## NiHg3In in R-3m, No. 166
PBEsol, quasi-harmonic to first order results
mean linear thermal expansion at 300 K by PBEsol: 15.1 10⁻⁶/K
mean linear thermal expansion from 300 to 1000 K by PBEsol: 15.6 10⁻⁶/K
mean Grüneisen parameter at 300 K by PBEsol: 1.74
thermal pressure coefficient at 300 K by PBEsol: 3.27 MPa/K

## Zr5Si3B in P63/mcm
PBEsol, quasi-harmonic to first order results
mean linear thermal expansion at 300 K by PBEsol: 6.7 10⁻⁶/K
mean linear thermal expansion from 300 to 1000 K by PBEsol: 7.3 10⁻⁶/K
mean Grüneisen parameter at 300 K by PBEsol: 1.34
thermal pressure coefficient at 300 K by PBEsol: 2.92 MPa/K

## Ho3MgC in Pm-3m
PBEsol, quasi-harmonic to first order results
mean linear thermal expansion at 300 K by PBEsol: 7.9 10⁻⁶/K
mean linear thermal expansion from 300 to 1000 K by PBEsol: 8.6 10⁻⁶/K
mean Grüneisen parameter at 300 K by PBEsol: 0.98

## rock-salt ScSb in Fm-3m
PBEsol, quasi-harmonic to first order results
mean linear thermal expansion at 300 K by PBEsol: 10.7 10⁻⁶/K
mean linear thermal expansion from 300 to 1000 K by PBEsol: 11.2 10⁻⁶/K
mean Grüneisen parameter at 300 K by PBEsol: 1.41

## rock-salt LaTe in Fm-3m, No. 225
PBEsol, quasi-harmonic to first order results
mean linear thermal expansion at 300 K by PBEsol: 10.7 10⁻⁶/K
mean linear thermal expansion from 300 to 1000 K by PBEsol: 11.1 10⁻⁶/K
mean Grüneisen parameter at 300 K by PBEsol: 1.54
thermal pressure coefficient at 300 K by PBEsol: 1.95 MPa/K
measured: linear thermal expansion coefficient = 18 10⁻⁶/K (293 to 573 K, X-ray)

## Hf3B2N2 in R-3m, No. 166
PBEsol, quasi-harmonic to first order results
mean linear thermal expansion at 300 K by PBEsol: 5.9 10⁻⁶/K
mean linear thermal expansion from 300 to 1000 K by PBEsol: 7.3 10⁻⁶/K
mean Grüneisen parameter at 300 K by PBEsol: 1.66

## BaSmCu2O5 in P4/mmm, No. 123
PBEsol, quasi-harmonic to first order results
mean linear thermal expansion at 300 K by PBEsol: 12.6 10⁻⁶/K
mean linear thermal expansion from 300 to 1000 K by PBEsol: 14.2 10⁻⁶/K
mean Grüneisen parameter at 300 K by PBEsol: 1.74
thermal pressure coefficient at 300 K by PBEsol: 5.03 MPa/K

## Y3PaC2H4 in P-3m1, No. 164
PBEsol, quasi-harmonic to first order results
mean linear thermal expansion at 300 K by PBEsol: 6.4 10⁻⁶/K
mean linear thermal expansion from 300 to 1000 K by PBEsol: 9.0 10⁻⁶/K
mean Grüneisen parameter at 300 K by PBEsol: 1.14